Relaxed structures from a DFT study of randomly placed Ga atoms on Al sites in CuAl2 (I4/mcm); 6.2 per 100 lattice sites, or 9% of the Al sites

They can include metastable forms, forms that only their symmetry keeps from distorting, and reference structures, such as a clean host or a free molecule. Many lattices were held, and may come from another functional. Learned potentials proposed many of the starting structures, and made any amorphous part.

A periodic cell (127 Al, 70 Cu and 13 Ga atoms), relaxed in PBEsol with the lattice free:
210
Lattice="-12.0204 -6.0031 4.7697 -6.053 12.0449 -4.8283 -3.0413 -9.0316 -12.0474" pbc="T T T"
Cu -9.082 3.019 -15.672
Al -8.131 -0.953 -14.456
Ga -10.006 0.933 -14.475
Cu -9.083 -3.004 -13.263
Cu -12.089 0.01 -13.286
Cu -9.074 3.015 -13.267
Al -14.136 -5.057 -12.074
Al -8.109 -5.056 -12.058
Al -17.148 -3.95 -12.089
Al -11.138 -3.942 -12.075
Al -19.056 -2.036 -12.102
Al -13.053 -2.028 -12.096
Al -7.041 -2.049 -12.051
Al -10.038 -0.963 -12.053
Al -16.049 -0.939 -12.095
Al -14.139 0.97 -12.094
Al -11.127 2.057 -12.077
Al -4.005 -6.978 -12.05
Al -5.115 -3.967 -12.044
Al -8.117 0.96 -12.039
Cu -9.062 -9.026 -10.878
Cu -18.105 -6.003 -10.887
Cu -12.071 -6.012 -10.875
Cu -6.058 -6.022 -10.851
Cu -15.09 -2.994 -10.884
Cu -9.082 -3.019 -10.851
Cu -12.083 0.001 -10.878
Cu -9.073 3.012 -10.858
Cu -6.065 0.003 -10.841
Al -10.016 -11.074 -9.679
Al -13.028 -9.972 -9.679
Al -7.003 -9.975 -9.66
Al -17.142 -8.054 -9.669
Al -11.108 -8.063 -9.68
Al -14.125 -6.971 -9.688
Al -16.054 -5.048 -9.697
Al -19.034 -3.932 -9.693
Ga -13.004 -3.928 -9.678
Al -17.128 -2.027 -9.688
Al -11.121 -2.045 -9.655
Al -14.151 -0.93 -9.68
Al -16.057 0.976 -9.69
Al -10.029 0.962 -9.662
Al -13.042 2.055 -9.705
Al -11.113 3.983 -9.68
Al -8.118 5.076 -9.657
Al -5.081 -8.063 -9.642
Al -8.084 -6.985 -9.644
Al -10.004 -5.071 -9.643
Al -4.002 -5.063 -9.647
Al -7.013 -3.964 -9.649
Al -5.099 -2.051 -9.644
Al -8.114 -0.958 -9.641
Al -7.017 2.063 -9.643
Cu -12.056 -12.024 -8.473
Cu -15.073 -9.016 -8.47
Cu -9.052 -9.024 -8.469
Cu -18.106 -5.996 -8.478
Cu -12.072 -6.015 -8.469
Cu -15.082 -3.008 -8.477
Cu -18.101 0.022 -8.491
Cu -12.089 0.007 -8.473
Cu -15.082 3.006 -8.479
Cu -6.041 -6.012 -8.443
Cu -9.058 -3.006 -8.444
Cu -6.058 -0.001 -8.435
Cu -9.069 3.027 -8.446
Cu -6.052 6.033 -8.45
Al -14.111 -11.072 -7.27
Al -11.093 -9.978 -7.266
Al -13.006 -8.074 -7.271
Al -6.989 -8.074 -7.253
Al -10.008 -6.969 -7.266
Ga -16.011 -6.932 -7.275
Al -14.119 -5.057 -7.271
Al -17.142 -3.938 -7.275
Al -19.053 -2.026 -7.29
Al -13.035 -2.029 -7.272
Al -16.057 -0.964 -7.283
Al -10.03 -0.96 -7.264
Al -14.149 0.937 -7.266
Al -17.134 2.073 -7.282
Ga -11.14 2.076 -7.273
Ga -13.009 3.955 -7.28
Al -7.012 3.985 -7.258
Al -8.088 7.01 -7.251
Al -3.98 -6.975 -7.246
Al -8.093 -5.063 -7.243
Al -2.073 -5.063 -7.234
Al -11.101 -3.96 -7.249
Al -5.091 -3.958 -7.238
Al -7.01 -2.049 -7.232
Al -3.987 -0.947 -7.244
Al -8.098 0.97 -7.246
Al -5.088 2.063 -7.243
Al -9.987 5.103 -7.244
Cu -12.05 -12.027 -6.068
Cu -15.068 -9.019 -6.074
Cu -9.042 -9.019 -6.06
Cu -12.059 -6.018 -6.064
Cu -15.08 -3.008 -6.073
Cu -18.09 0.022 -6.085
Cu -12.067 0.013 -6.055
Cu -15.06 3.013 -6.069
Cu -12.062 6.032 -6.054
Cu -6.028 -6.021 -6.04
Cu -9.058 -3.013 -6.037
Cu -3.024 -3.01 -6.039
Cu -6.035 0.005 -6.032
Cu -9.062 3.021 -6.04
Cu -6.044 6.026 -6.042
Cu -9.07 9.054 -6.045
Al -14.102 -12.975 -4.869
Al -13.003 -9.967 -4.87
Al -11.086 -8.063 -4.854
Al -14.104 -6.967 -4.85
Al -9.98 -5.081 -4.852
Al -16.032 -5.043 -4.856
Ga -12.991 -3.935 -4.865
Al -17.12 -2.031 -4.871
Al -14.128 -0.931 -4.874
Al -16.045 0.984 -4.884
Al -10.007 0.95 -4.85
Al -19.04 2.084 -4.892
Al -17.119 3.983 -4.869
Al -14.118 5.074 -4.861
Al -7.012 8.078 -4.85
Al -8.069 -6.985 -4.842
Al -3.977 -5.057 -4.838
Al -6.989 -3.978 -4.849
Al -11.112 -2.05 -4.846
Al -5.066 -2.049 -4.845
Al -2.058 -0.968 -4.828
Ga -8.116 -0.932 -4.832
Al -3.971 0.947 -4.835
Al -13.021 2.055 -4.827
Ga -6.954 2.109 -4.84
Ga -11.125 3.953 -4.809
Al -5.072 3.994 -4.828
Al -8.105 5.09 -4.841
Al -10.02 7.004 -4.844
Cu -15.059 -9.015 -3.672
Cu -12.043 -6.011 -3.656
Cu -15.058 -2.98 -3.664
Cu -15.066 3.031 -3.658
Cu -6.014 -6.016 -3.628
Cu -9.046 -3.014 -3.639
Cu -3.024 -3.004 -3.626
Cu -12.048 0.004 -3.647
Cu -6.031 0.009 -3.632
Cu -9.037 3.005 -3.638
Cu -3.034 3.012 -3.62
Cu -12.066 6.034 -3.645
Cu -6.053 6.036 -3.627
Cu -9.053 9.039 -3.635
Al -12.997 -8.061 -2.461
Al -14.09 -5.038 -2.455
Al -16.021 -0.933 -2.471
Al -17.137 2.094 -2.469
Al -16.021 5.086 -2.461
Al -9.999 -6.983 -2.448
Al -8.081 -5.073 -2.433
Al -11.073 -3.968 -2.444
Al -5.064 -3.963 -2.426
Ga -6.956 -2.085 -2.433
Al -13 -2.043 -2.449
Al -0.974 -2.039 -2.416
Al -10.016 -0.956 -2.422
Al -3.953 -0.932 -2.43
Ga -14.136 0.943 -2.443
Al -8.083 0.974 -2.413
Al -2.045 0.974 -2.42
Al -11.086 2.046 -2.42
Al -5.07 2.06 -2.424
Al -13.013 3.981 -2.431
Al -7 3.991 -2.432
Al -10.01 5.066 -2.438
Al -3.994 5.067 -2.414
Al -14.112 6.993 -2.441
Al -8.107 6.973 -2.431
Al -11.111 8.091 -2.446
Cu -15.062 -2.98 -1.258
Cu -15.069 3.03 -1.251
Cu -12.033 -6.013 -1.249
Cu -9.04 -3.009 -1.235
Cu -12.058 0 -1.23
Cu -6.013 0.002 -1.233
Cu -9.047 3.027 -1.228
Cu -3.026 3.008 -1.209
Cu -12.052 6.03 -1.24
Al -17.109 3.99 -0.064
Al -9.97 -5.065 -0.034
Al -6.976 -3.97 -0.015
Ga -12.971 -3.924 -0.049
Al -11.092 -2.046 -0.023
Al -5.058 -2.047 -0.007
Al -8.082 -0.952 -0.041
Al -2.037 -0.959 0.003
Al -14.123 -0.924 -0.023
Al -3.951 0.943 -0.016
Al -16.042 0.994 -0.043
Al -10.005 0.962 -0.029
Al -13.017 2.064 -0.041
Ga -6.948 2.097 -0.027
Cu -12.024 -6.007 1.157
Cu -9.03 -3.002 1.169
Cu -12.059 0.007 1.172
Al -11.071 -3.948 2.384
Al -13.002 -2.033 2.383
Cu -12.019 -6.001 3.566

A periodic cell (127 Al, 70 Cu and 13 Ga atoms), relaxed in PBEsol with the lattice free:
210
Lattice="-2.941 -3.082 -12.1205 -2.992 -15.0108 2.3375 -14.9554 3.0272 2.4997" pbc="T T T"
Cu -5.928 -6.079 -10.918
Cu -8.922 -3.093 -10.892
Cu -2.95 -3.074 -10.914
Al -6.897 -16.071 -9.785
Al -7.955 -13.066 -9.739
Al -9.847 -11.151 -9.701
Al -6.89 -10.055 -9.727
Al -10.988 -8.129 -9.688
Al -4.978 -8.126 -9.728
Ga -8.004 -7.019 -9.705
Al -9.865 -5.135 -9.679
Al -3.894 -5.116 -9.7
Al -12.861 -4.026 -9.678
Al -6.881 -4.023 -9.691
Ga -10.991 -2.142 -9.663
Al -4.99 -2.112 -9.676
Al -13.978 -0.999 -9.653
Cu -8.927 -15.084 -8.53
Cu -11.913 -12.078 -8.504
Cu -5.924 -12.082 -8.53
Cu -8.944 -9.081 -8.499
Cu -14.905 -9.048 -8.47
Cu -17.899 -6.065 -8.452
Cu -11.916 -6.066 -8.474
Cu -5.944 -6.068 -8.502
Cu -8.922 -3.076 -8.467
Cu -2.957 -3.055 -8.491
Cu -14.901 -3.042 -8.445
Al -10.968 -16.038 -7.328
Al -18.868 -14.094 -7.286
Al -12.87 -14.107 -7.298
Ga -6.863 -14.142 -7.314
Al -15.861 -13.027 -7.291
Al -9.882 -13.028 -7.306
Al -19.952 -11.122 -7.275
Al -13.95 -11.095 -7.286
Al -7.975 -11.1 -7.303
Ga -16.98 -9.991 -7.278
Al -10.971 -10.02 -7.277
Al -4.993 -10.022 -7.324
Al -6.897 -8.109 -7.301
Al -15.85 -6.988 -7.267
Al -9.9 -7.025 -7.259
Al -3.912 -7.027 -7.32
Al -13.942 -5.064 -7.259
Al -7.983 -5.096 -7.255
Al -10.973 -4.018 -7.251
Al -4.994 -4.017 -7.289
Al -9.886 -1.012 -7.254
Al -18.845 -8.099 -7.234
Al -12.876 -8.082 -7.237
Al -16.948 -4.012 -7.238
Al -12.879 -2.09 -7.216
Al -6.896 -2.094 -7.241
Al -15.869 -1.003 -7.219
Cu -14.922 -15.064 -6.099
Cu -8.939 -15.071 -6.108
Cu -17.912 -12.057 -6.07
Cu -11.922 -12.059 -6.088
Cu -5.942 -12.054 -6.108
Cu -8.936 -9.054 -6.079
Cu -14.918 -9.047 -6.056
Cu -5.942 -6.058 -6.08
Cu -2.955 -3.055 -6.058
Cu -17.89 -6.052 -6.027
Cu -11.929 -6.038 -6.04
Cu -14.926 -3.049 -6.015
Cu -8.94 -3.04 -6.041
Cu -11.928 -0.033 -6.02
Al -6.9 -16.029 -4.907
Al -16.96 -14.089 -4.876
Al -10.979 -14.095 -4.887
Al -4.995 -14.093 -4.898
Al -19.953 -13.003 -4.866
Al -13.973 -13.007 -4.889
Al -7.996 -13.01 -4.916
Al -15.874 -11.084 -4.858
Al -9.888 -11.086 -4.862
Al -3.912 -11.089 -4.885
Al -12.876 -10.008 -4.867
Al -6.91 -10.015 -4.885
Al -5.017 -8.096 -4.879
Al -7.982 -7.012 -4.882
Al -3.926 -5.075 -4.864
Al -6.904 -4.003 -4.856
Al -18.854 -10.001 -4.822
Al -16.96 -8.074 -4.813
Al -10.97 -8.076 -4.843
Ga -13.997 -6.961 -4.829
Al -15.869 -5.076 -4.8
Al -9.893 -5.083 -4.841
Al -12.874 -3.974 -4.817
Al -16.961 -2.061 -4.806
Al -10.977 -2.057 -4.821
Al -4.997 -2.072 -4.835
Al -13.979 -0.992 -4.825
Al -8.001 -0.985 -4.825
Al -15.883 0.939 -4.792
Cu -8.945 -15.05 -3.689
Cu -11.934 -12.042 -3.668
Cu -5.965 -12.04 -3.69
Cu -8.937 -9.031 -3.652
Cu -2.977 -9.027 -3.678
Cu -5.949 -6.035 -3.652
Cu -17.918 -12.035 -3.644
Cu -14.924 -9.041 -3.636
Cu -17.917 -6.034 -3.604
Cu -11.926 -6.021 -3.618
Cu -14.922 -3.018 -3.593
Cu -8.96 -3.028 -3.625
Cu -2.968 -3.028 -3.635
Cu -11.949 -0.01 -3.599
Al -5.024 -15.996 -2.531
Al -12.891 -14.073 -2.456
Al -6.922 -14.062 -2.489
Al -15.877 -12.992 -2.472
Al -9.902 -12.987 -2.47
Al -3.931 -12.994 -2.492
Al -13.968 -11.065 -2.453
Al -8 -11.063 -2.453
Al -10.989 -9.98 -2.454
Al -5.01 -9.997 -2.472
Al -16.967 -9.984 -2.425
Al -12.887 -8.062 -2.423
Al -6.9 -8.08 -2.436
Al -15.884 -6.982 -2.391
Al -9.908 -6.991 -2.426
Al -3.935 -6.983 -2.439
Ga -8.039 -5.104 -2.435
Ga -2.06 -5.082 -2.417
Al -13.968 -5.047 -2.38
Al -11.016 -3.965 -2.417
Al -5.034 -3.967 -2.435
Ga -17.005 -3.947 -2.406
Al -12.901 -2.05 -2.379
Ga -6.909 -2.065 -2.412
Al -0.933 -2.068 -2.41
Al -15.885 -0.965 -2.361
Al -9.918 -0.966 -2.401
Ga -3.89 -0.929 -2.418
Ga -14.021 0.917 -2.369
Cu -8.959 -15.015 -1.271
Cu -5.971 -12.03 -1.263
Cu -2.984 -9.011 -1.257
Cu -17.918 -12.023 -1.223
Cu -11.949 -12.012 -1.243
Cu -14.925 -9.013 -1.217
Cu -8.955 -9.01 -1.226
Cu -11.937 -6.013 -1.196
Cu -5.965 -6.012 -1.224
Cu -14.942 -2.998 -1.171
Cu -8.982 -3.011 -1.208
Cu -2.999 -3.006 -1.212
Cu -11.952 0.006 -1.176
Cu -5.974 0.016 -1.19
Al -5.016 -14.057 -0.078
Al -8.034 -12.947 -0.057
Al -3.937 -11.061 -0.051
Al -11.005 -14.043 -0.046
Al -13.991 -12.967 -0.048
Ga -15.864 -11.075 -0.005
Al -9.927 -11.034 -0.022
Al -12.878 -9.95 -0.015
Al -6.921 -9.977 -0.031
Al -5.018 -8.052 -0.022
Al -16.977 -8.035 0.012
Al -10.982 -8.033 0.01
Al -13.98 -6.969 0
Al -8.014 -6.973 -0.018
Al -2.041 -6.978 -0.025
Al -15.883 -5.055 0.03
Al -9.924 -5.036 0.017
Al -3.956 -5.045 0.017
Al -12.903 -3.953 0.026
Al -6.945 -3.983 -0.01
Al -0.95 -3.966 -0.022
Al -10.999 -2.027 0.026
Al -5.025 -2.037 -0.001
Al -8.013 -0.973 -0.009
Al -2.038 -0.96 0.008
Al -9.924 0.968 0.03
Al -13.981 -0.963 0.055
Cu -17.951 -12.011 1.195
Cu -11.964 -12.002 1.184
Cu -5.987 -12.019 1.162
Cu -14.937 -8.997 1.205
Cu -8.954 -9.013 1.2
Cu -2.979 -9.024 1.171
Cu -11.969 -5.99 1.231
Cu -6.002 -6.02 1.203
Cu -14.951 -2.997 1.248
Cu -8.96 -2.999 1.219
Cu -11.95 0.02 1.252
Al -6.936 -14.041 2.383
Al -15.905 -12.966 2.398
Al -9.927 -12.968 2.387
Al -13.993 -11.036 2.417
Al -8.018 -11.046 2.396
Al -16.995 -9.957 2.394
Al -11.013 -9.961 2.404
Al -12.915 -8.032 2.441
Al -15.908 -6.956 2.418
Ga -9.907 -6.934 2.425
Al -14.005 -5.023 2.437
Al -11.026 -3.92 2.436
Al -12.921 -2.01 2.467
Al -14 0.984 2.485
Cu -17.944 -11.998 3.612
Cu -11.965 -12 3.606
Cu -14.964 -8.997 3.623

A periodic cell (127 Al, 70 Cu and 13 Ga atoms), relaxed in PBEsol with the lattice free:
210
Lattice="12.0784 -6.039 -0.0053 -2.9741 -8.9568 12.0752 -2.9696 -8.9692 -12.0836" pbc="T T T"
Cu -2.96 -8.957 -10.887
Al 7.075 -14.018 -9.654
Al 4.039 -12.941 -9.666
Al 2.102 -11.043 -9.665
Al -0.922 -9.942 -9.672
Cu 3.087 -14.98 -8.455
Cu 0.047 -11.986 -8.459
Cu 6.082 -11.99 -8.453
Cu -2.972 -8.977 -8.463
Cu 3.046 -8.997 -8.457
Al 7.047 -15.916 -7.263
Al -0.87 -14.03 -7.254
Al 4.022 -11.042 -7.253
Al 7.026 -9.952 -7.255
Al 0.995 -9.945 -7.274
Al -0.934 -8.026 -7.266
Al 5.124 -14.021 -7.249
Al 8.139 -12.96 -7.25
Al 2.106 -12.945 -7.246
Al -1.992 -11.006 -7.247
Cu 6.112 -17.965 -6.059
Cu 3.088 -14.989 -6.034
Cu 0.054 -11.973 -6.037
Cu 6.088 -11.993 -6.038
Cu -2.965 -8.967 -6.037
Cu 3.043 -8.997 -6.046
Cu 0.025 -5.988 -6.038
Al 7.103 -20.016 -4.88
Al 2.111 -11.045 -4.851
Al 5.103 -9.949 -4.858
Al 7.031 -8.045 -4.857
Al 4.01 -6.96 -4.858
Al 2.125 -17.024 -4.849
Al 8.155 -17.026 -4.843
Al -0.883 -15.924 -4.84
Al 5.161 -15.92 -4.825
Al 1.031 -14.024 -4.827
Al 7.077 -14.021 -4.821
Al 4.045 -12.955 -4.846
Al -1.983 -12.919 -4.841
Al 8.117 -11.037 -4.836
Al -0.917 -9.933 -4.821
Ga 0.969 -8.063 -4.828
Al -2.033 -6.912 -4.846
Al -0.949 -3.942 -4.833
Cu 6.131 -17.994 -3.644
Cu 3.088 -15.004 -3.626
Cu -2.932 -14.944 -3.638
Cu 0.06 -11.97 -3.62
Cu 6.063 -11.994 -3.623
Cu -2.954 -8.957 -3.618
Cu 3.064 -9.011 -3.631
Cu 9.084 -9.016 -3.622
Cu 0.014 -5.981 -3.623
Al 5.177 -20.034 -2.443
Al 2.141 -18.926 -2.415
Ga 4.035 -17.055 -2.404
Al -1.955 -16.996 -2.428
Ga -5.01 -15.865 -2.438
Al 1.023 -15.935 -2.423
Al 7.058 -15.941 -2.426
Al -0.89 -14.024 -2.418
Al 5.129 -14.038 -2.414
Al -3.898 -12.893 -2.431
Ga 2.129 -12.931 -2.44
Ga 8.157 -12.926 -2.414
Al 4.005 -11.052 -2.434
Al 10.052 -11.061 -2.415
Ga -2.017 -11.027 -2.409
Al 1.012 -9.942 -2.396
Ga 6.988 -9.917 -2.425
Al 5.106 -8.052 -2.428
Al 11.115 -8.067 -2.407
Al -0.919 -8.021 -2.395
Al 8.105 -6.963 -2.441
Ga 2.114 -6.918 -2.429
Al 4.007 -5.058 -2.42
Al 0.962 -3.931 -2.419
Cu 3.13 -20.962 -1.226
Cu 0.09 -17.974 -1.213
Cu 6.126 -17.993 -1.227
Cu 3.068 -14.978 -1.212
Cu 9.102 -14.997 -1.21
Cu -2.942 -14.943 -1.22
Cu 0.052 -11.986 -1.206
Cu 6.055 -11.989 -1.21
Cu 3.066 -8.997 -1.219
Cu 9.073 -9.024 -1.206
Cu 0.023 -5.978 -1.21
Cu 6.06 -6.02 -1.217
Cu 3.031 -3.024 -1.215
Al 5.178 -21.899 -0.002
Al 1.066 -20.006 -0.004
Al 7.1 -20.001 0.006
Al -1.968 -18.904 -0.016
Al 4.068 -18.931 -0.001
Al -3.891 -16.983 -0.02
Al 2.119 -17.019 0.012
Al 8.144 -17.032 0.006
Al -0.909 -15.937 -0.008
Al 5.132 -15.936 -0.019
Al 1.002 -14.041 -0.011
Al 7.05 -14.032 -0.012
Al -2.004 -12.916 0.006
Al 4.026 -12.939 0.003
Ga 2.13 -11.052 0.021
Al 8.116 -11.042 0.014
Al -0.923 -9.922 -0.011
Al 5.104 -9.942 -0.003
Al 1.012 -8.017 -0.013
Al 7.028 -8.041 0.005
Al 4.022 -6.958 0.007
Al -2.02 -6.917 0.016
Ga 9.994 -6.938 -0.013
Al 8.101 -5.061 -0.005
Al 2.082 -5.045 0.007
Al 5.088 -3.978 -0.005
Al -0.946 -3.942 0.003
Al 0.988 -2.039 -0.006
Cu 3.115 -20.963 1.201
Cu 0.071 -17.965 1.204
Cu 6.098 -17.969 1.198
Cu -2.945 -14.957 1.203
Cu 3.074 -14.973 1.194
Cu 9.103 -14.997 1.198
Cu 0.041 -11.977 1.196
Cu 6.069 -11.995 1.201
Cu 3.058 -8.983 1.201
Cu 9.082 -9.012 1.208
Cu 0.034 -5.987 1.206
Cu 6.07 -6.015 1.21
Cu 3.038 -3.01 1.203
Al 5.156 -20.012 2.416
Al 2.129 -18.918 2.41
Al -1.98 -16.996 2.415
Al 4.048 -17.017 2.403
Al -4.997 -15.887 2.405
Al 1.022 -15.92 2.407
Al 7.052 -15.936 2.411
Al -0.902 -14.011 2.415
Al 5.123 -14.033 2.41
Al 8.137 -12.953 2.405
Al -3.921 -12.903 2.418
Al 2.088 -12.949 2.415
Al 10.069 -11.052 2.423
Al -2.003 -11.004 2.407
Al 4.007 -11.049 2.424
Al 0.998 -9.928 2.4
Ga 6.993 -9.919 2.417
Al 11.125 -8.06 2.383
Al -0.924 -8.02 2.415
Al 5.099 -8.043 2.42
Al 2.092 -6.943 2.409
Al 8.125 -6.942 2.429
Al 4.014 -5.049 2.416
Al 0.983 -3.944 2.399
Cu 6.104 -17.976 3.615
Cu -2.949 -14.951 3.621
Cu 3.073 -14.98 3.608
Cu 0.048 -11.966 3.61
Cu 6.078 -12 3.611
Cu -2.973 -8.963 3.617
Cu 3.049 -8.995 3.613
Cu 9.08 -9 3.616
Cu 0.041 -5.992 3.62
Al 7.08 -20.018 4.823
Al 2.119 -17.009 4.817
Al 8.152 -17.035 4.825
Al -0.895 -15.905 4.831
Al 5.136 -15.928 4.812
Al 1.022 -14.009 4.823
Al 7.056 -14.036 4.815
Al -2.002 -12.906 4.819
Al 4.022 -12.933 4.813
Al 2.091 -11.025 4.821
Al 8.123 -11.048 4.814
Al 5.089 -9.956 4.822
Al -0.92 -9.922 4.819
Al 1.006 -8.033 4.825
Al 7.027 -8.04 4.833
Al 4.015 -6.967 4.828
Al -2.019 -6.926 4.825
Ga -0.906 -3.906 4.817
Cu 6.104 -17.971 6.031
Cu 3.082 -14.969 6.019
Cu 0.048 -11.96 6.026
Cu 6.07 -12.001 6.019
Cu -2.968 -8.961 6.035
Cu 3.052 -8.998 6.036
Cu 0.04 -5.997 6.031
Al 7.053 -15.935 7.236
Al -0.904 -13.994 7.227
Al 5.122 -14.025 7.23
Al 8.134 -12.956 7.21
Al 2.093 -12.942 7.231
Al 4.011 -11.054 7.243
Al -1.997 -11.001 7.241
Al 1.004 -9.934 7.248
Ga 7.004 -9.93 7.208
Al -0.922 -8.019 7.251
Cu 3.071 -14.976 8.438
Cu 0.052 -11.978 8.446
Cu 6.093 -11.987 8.435
Cu -2.976 -8.967 8.449
Cu 3.068 -9.006 8.452
Al 7.052 -14.029 9.636
Al 4.043 -12.941 9.647
Al 2.107 -11.04 9.658
Al -0.913 -9.929 9.653
Cu -2.967 -8.952 10.862
